Calculations on an N vacancy with added 2 F near the interface of SiO2 on GaN(1-100) (0.5 Å into the GaN from interface 1) with HSE06 (remark: one site in one model; the defect moves or rebonds away from this site; includes a wider rearrangement of the stack; not checked against measurements) yield a binding energy (positive if bound) relative to 2 separate atoms of interstitial F 5.2 Å into the GaN (Fermi level at the VBM of GaN) of 8.57 eV and a binding energy (positive if bound) relative to 2 separate atoms of interstitial F 5.2 Å into the GaN (Fermi level at mid-gap of GaN) of 8.57 eV.